Computed values

| formula | space group | case | functional | remark | γ_surf [J/m²] |
|---|---|---|---|---|---|
| η-CNi3W3(2 1 1) slab | - | non-spin-polarized | r2SCAN | - | 2.93 |
| As2CuNi(01-12) slab | P-3m1, No. 164 | non-spin-polarized | r2SCAN | - | 0.85 |
| AlIr2Sb2Ta(1 0 1) slab | I-42d, No. 122 | - | r²SCAN+rVV10 | - | 1.80 |
| ZrPtGe | P-62m | (11-21) surface | r2SCAN | - | 1.49 |
| AlAs3Ca3(0 0 1) slab | Pnma, No. 62 | - | r2SCAN | - | 0.63 |
| GeS16Zn15(2 1 1) slab | I-43m, No. 217 | - | r2SCAN | may be polar | 0.63 |
| Bi2CuNi(01-12) slab | P-3m1, No. 164 | non-spin-polarized | r2SCAN | - | 0.71 |
| TiVB3 | Cmcm | (170) surface | PBEsol | - | 3.72 |